{"formula": "Al1 Co1 Ni1 Pt1", "sg": "No. 160", "xc": "v2-sregTM", "calculated band gap [eV]": 0.00}